First-principles data

* bare Cu(111) surface, surface Cu atom (bonded to 9 Cu, and to Mo of the adsorbate; 0.1 Å below the adsorbate-free surface's top heavy atom) beside intact adsorbed MoOCl4, surface coverage 1.14 nm⁻²: r2SCAN on r2SCAN+rVV10 geometries (remark: at best metastable, as a reacted form is lower) Bader charge of Cu (ground state) -0.02 e, Bader charge of Cu (with the core hole, counting its charge) 0.47 e